DFT results

## CHCHC* → CHC* + CH* on Co/Si-terminated CoSi(100)
r2SCAN+rVV10//rev-vdW-DF2 results
remark: not checked against measurements; the slab's lower magnetic state isn't used
reaction energy (each species adsorbed separately): 0.73 eV

## Ge(001)-(2×1) with no spectator adsorbates around the reaction site, reaction PH2* → PH* + H* (decomposition of an adsorbed fragment; the group's H moves to a surface Ge atom that is three or more bonds from its site, and its P atom bonds to a surface Sn atom that is bonded to its site) at the two atoms of one dimer (Ge-PH2 and Sn-H), 2.56 nm² cell
rev-vdW-DF2//r2SCAN+rVV10 results
remark: not checked against measurements
reaction energy: 0.09 eV

## reaction MoO2(acac)2* + O* → MoO2(acac)* + CH3C(O)2CHC(CH3)O* on Mo(321), acac: acetylacetonate
optB88-vdW//rev-vdW-DF2 results
remark: this method puts whole depositions too far uphill
reaction energy (each species adsorbed separately): -0.98 eV

## bond scission of adsorbed Ru(C2H5)Cl(CO)3 that gives RuCl(CO)3* and C2H5* on the Al-terminated (100) surface of RuAl
rev-vdW-DF2 results
remark: this method puts whole depositions too far uphill
reaction energy (each species adsorbed separately): -0.80 eV

## CCC(C)O* → CCCC* + O* on Ru(10-11)
optB88-vdW//rev-vdW-DF2 results
remark: not checked against measurements
reaction energy (each species adsorbed separately): -0.49 eV

## Cu2O(100) with 5.6 bridging OH per nm² (a model of copper's native oxide), reaction O-H* + Hf(NMe2)4 → O-Hf(NMe2)3* + HNMe2 (Hf(NMe2)4 = tetrakis(dimethylamido)hafnium) at a full inhibitor layer of bis(dimethylamino)dimethylsilane (bound by SiMe2(NMe2)2 + H* → SiC4H12N* + C2H7N; 1.4 per nm²), less one molecule per cell,, 1.43 nm² cell
r2SCAN+rVV10 results
remark: not checked against measurements; the separated products may be too high
reaction energy (from the separated reactants to the separated products): -1.86 eV

## amorphous SiO2 with 4.1 OH per nm², reaction [C2H3O2]* + HfCp(NMe2)3 → NMe2* + [C2H3O2]Hf(C5H5)(NMe2)2 (HfCp(NMe2)3 = (cyclopentadienyl)tris(dimethylamido)hafnium) at a full inhibitor layer of acetic acid (bound by AcOH + OH* → C2H3O2* + H2O; 3.4 per nm²), less one molecule per cell,, 1.45 nm² cell
HSE06-D3(BJ)//r2SCAN+rVV10 results
remark: not checked against measurements; one patch of a glass that a learned potential made; the slab has a lower form
reaction energy (from the separated reactants to the adsorbed products): -0.94 eV

## Ta(NH2)F(ads) → Ta(NH)F(ads) + H(ads) on ε-TaN(10-11) (N termination)
r2SCAN+rVV10//rev-vdW-DF2 results
remark: this method puts whole depositions too far uphill
reaction energy (each species adsorbed separately): -0.98 eV

## SiHCH3* → CH3* + SiH* on Si-terminated C54-TiSi2(111)
optB88-vdW//rev-vdW-DF2 results
remark: not checked against measurements
reaction energy (each species adsorbed separately): 0.42 eV

## SiH2* → SiH* + H* on the Si-terminated (10-11) surface of hexagonal MoSi2
optB88-vdW//rev-vdW-DF2 results
remark: not checked against measurements
reaction energy (each species adsorbed separately): -0.54 eV

## a-Si3N4 slab terminated by NH2 (4.3 nm⁻²) and NH (4.3 nm⁻²), reaction [C6H4N3]* + MoCl5 → Cl* + [C6H4N3]MoCl4 at a full inhibitor layer of benzotriazole (bound by benzotriazole + NH2* → C6H4N3* + NH3; 3.4 per nm²), 1.16 nm² cell
HSE06-D3(BJ)//r2SCAN+rVV10 results
remark: not checked against measurements; its edge-sharing tetrahedra may be unusually reactive; one patch of a glass that a learned potential made; the slab has a lower form
reaction energy (from the separated reactants to the adsorbed products): -0.35 eV
reaction energy (from the separated reactants to the separated products): 0.56 eV

## elementary step *SiH2N(C(CH3)(NCH(CH3)2))(CH(CH3)2) → *iPr-amd + *SiH2 on CoSi2(110) (Co/Si-terminated), iPr-amd: N,N'-diisopropylacetamidinate
rev-vdW-DF2 results
remark: not checked against measurements
reaction energy (each species adsorbed separately): -0.19 eV

## hydrogen-passivated silicon (110) surface outside the reaction site, reaction Br* + H* → HBr(g) (recombinative desorption) at two bonded surface atoms (Ge-Br and Ge-H), 1.25 nm² cell
HSE06-D3(BJ)//r2SCAN+rVV10 with a ωB97M-V cluster correction results
remark: not checked against measurements
reaction energy (to the separated products): 2.44 eV
reaction energy (to the adsorbed products, before desorption): 2.05 eV
desorption energy of the gaseous product: 0.39 eV

## Si(111) terminated with one H per outermost Si atom, etch step (*Si)SiF3 + H(g) → *Si• + SiHF3(g) (H• breaking the last Si-Si back bond), 1.15 nm² cell
r2SCAN+rVV10 results
remark: not checked against measurements
reaction energy (from the separated reactants to the separated products): -1.05 eV
reaction energy (from the separated reactants to the adsorbed products, before desorption): -1.25 eV
desorption energy of the gaseous product: 0.20 eV

## amorphous-phase GeS2, reaction Ge-S + H2O → Ge-OH + H-S of one molecule with one Ge-S bond, at one 2.15 Å bond picked for a low transition state, with the attacked Ge bonded to 3 S, and the leaving S to 2 Ge at an angle of 105° to the bond
PBE0-D3(BJ) on r2SCAN+rVV10 geometries results
remark: the same calculation in r2SCAN+rVV10 missed its lab check on reaction energies; a learned potential made the glass; the attacked bond doesn't fully break
reaction energy (from the free gas and the empty glass, negative if favourable): -0.75 eV

## bare TiN(100), reaction Ru(EtCp)(dmpd) → Ru(EtCp)* + dmpd* (Ru(EtCp)(dmpd) = (2,4-dimethylpentadienyl)(ethylcyclopentadienyl)ruthenium) at a full inhibitor layer of acetic acid (bound by AcOH → C2H3O2* + ½ H2; 5.6 per nm²), less one molecule per cell,, 1.78 nm² cell
r2SCAN+rVV10 results
remark: not checked against measurements; a product has no bond to the surface, and might desorb
reaction energy (from the separated reactants to the adsorbed products): 0.48 eV

## dissociation of adsorbed CH3CH2CH2CH3 into adsorbed CH3CH2CH2CH2 and adsorbed H on the Ru/Si-terminated (110) surface of CsCl-type RuSi
RPBE//rev-vdW-DF2 results
remark: not checked against measurements
reaction energy (each species adsorbed separately): 0.81 eV

## the reaction CHC* → CH* + C* on Mo/N-terminated β-Mo2N(001)
r2SCAN+rVV10//rev-vdW-DF2 results
remark: not checked against measurements
reaction energy (each species adsorbed separately): -1.19 eV

## bare silicon (001) wafer surface, 2×1 reconstructed, reaction Pb (adatom) + Si (top layer) → Pb (top layer) + Si (adatom) (an adatom's exchange into the top layer), 2.36 nm² cell
HSE06-D3(BJ)//r2SCAN+rVV10 results
remark: not checked against measurements
reaction energy: 0.36 eV

## the reaction CH3NC* + O* → CH2NC* + OH* on Ni(111)
RPBE//rev-vdW-DF2 results
remark: not checked against measurements
reaction energy (each species adsorbed separately): 0.70 eV

## the reaction Al(CH3)2Cl* → Al(CH3)Cl* + CH3* on Al-terminated γ-TiAl(110)
RPBE//rev-vdW-DF2 results
remark: this method puts whole depositions too far uphill
reaction energy (each species adsorbed separately): -0.13 eV

## hydroxylated (0001) surface of α-Al2O3 with a bridging OH density of 15.3 nm⁻², reaction O-H* + HfCl4 → O-HfCl3* + HCl (first ligand exchange), 1.37 nm² cell
ωB97M-V//r2SCAN+rVV10 results
remark: not checked against measurements; other bonds change too
reaction energy (from the separated reactants to the separated products): -1.93 eV
reaction energy (from the separated reactants to the adsorbed products, before desorption): -2.50 eV
desorption energy of the gaseous product: 0.57 eV

## fluorinated (111) facet of bixbyite In2O3 carrying 3.4 F per square nanometre, ligand transfer F* + Si(CH3)3(NMe2) → NMe2* + SiF(CH3)3, which hands NMe2 to a top In atom (originally bonded to 3 O and 3 F), 1.78 nm² cell
RPBE//r2SCAN+rVV10 results
remark: not checked against measurements; the product has a lower form
reaction energy (from the separated reactants to the separated products): 0.72 eV

## formation of Al(N(CH3)2)3F* and TiF3* from Al(N(CH3)2)3* and TiF4* on the Al termination of Al3Ti(110)
optB88-vdW//rev-vdW-DF2 results
remark: this method puts whole depositions too far uphill
reaction energy (each species adsorbed separately): 0.75 eV

## dissociation of adsorbed AlH2Cl into adsorbed AlH2 and Cl on the Al/Ir-terminated IrAl(110) surface
RPBE//rev-vdW-DF2 results
remark: this method puts whole depositions too far uphill; a bond is so stretched that an adsorbate may be little more than its pieces
reaction energy (each species adsorbed separately): 1.06 eV

## amorphous WO3 with 4.1 OH per nm² (a model of tungsten's native oxide), reaction O-H* + MoCl5 → O-MoCl4* + HCl at a full inhibitor layer of (dimethylamino)trimethylsilane (bound by SiMe3(NMe2) + H* → SiC3H9* + C2H7N; 2.7 per nm²), 1.46 nm² cell
r2SCAN+rVV10 results
remark: not checked against measurements; a product has no bond to the surface, and might desorb; a surface atom is drawn up, over an unknown barrier; may be too low, as electrons probably enter the slab's coarsely sampled conduction band; one patch of a glass that a learned potential made
reaction energy (from the separated reactants to the separated products): 0.01 eV

## on Co(0001), the step Co(cyclo-CCHCHCHCH)(a) → Co(a) + cyclo-CCHCHCHCH(a)
optB88-vdW//rev-vdW-DF2 results
remark: this method puts whole depositions too far uphill
reaction energy (each species adsorbed separately): 0.62 eV

## amorphous-phase Zr2Al2O7, reaction Al-O + HF → Al-F + H-O of one molecule with one Al-O bond, at one 1.75 Å bond picked for a low transition state, with the attacked Al bonded to 4 O, and the leaving O to 2 Al and 1 Zr at angles of 108° and 112° to the bond
r2SCAN+rVV10 results
remark: this method missed its lab check on reaction energies; a learned potential made the glass; other bonds change too; the search is unsure in glasses with a metal; the molecule falls apart with no barrier; the attacked bond doesn't fully break
reaction energy (from the free gas and the empty glass, negative if favourable): -1.06 eV

## elementary step C2H6* → 2CH3* on the Cu(111) surface
r2SCAN+rVV10//rev-vdW-DF2 results
remark: not checked against measurements
reaction energy (each species adsorbed separately): 0.77 eV

## porous organosilicate glass (SiCOH) with two methyl groups to three Si (modelled as Si27C18O45H54), reaction Si-O + HCl → Si-Cl + H-O of one molecule with one Si-O bond, at one 1.62 Å bond picked as typical, with the attacked Si bonded to 3 O and 1 C, and the leaving O to 2 Si at an angle of 150° to the bond
r2SCAN on r2SCAN+rVV10 geometries results
remark: the same calculation in r2SCAN+rVV10 missed its lab check on reaction energies; the glass is a bond-switching model
reaction energy (from the free gas and the empty glass, negative if favourable): 0.62 eV

## amorphous SiBCN with 8% H (modelled as Si28B24N54C8H10), reaction Si-N + H2 → Si-H + H-N of one molecule with one Si-N bond, at one 1.86 Å bond picked for a low transition state, with the attacked Si bonded to 3 N and 1 C, and the leaving N to 3 Si at angles of 107° and 119° to the bond
r2SCAN on r2SCAN+rVV10 geometries results
remark: the same calculation in r2SCAN+rVV10 missed its lab check on reaction energies; the glass is a bond-switching model; this glass's gap and easiest reactions may be those of defects
reaction energy (from the free gas and the empty glass, negative if favourable): -0.63 eV

## dissociation of adsorbed CH2C into adsorbed CHC and H on the Si/Ti-terminated Ti5Si3(0001) surface
RPBE//rev-vdW-DF2 results
remark: not checked against measurements; its magnetic state may differ from rev-vdW-DF2's; the program warned about an electronic state
reaction energy (each species adsorbed separately): -1.69 eV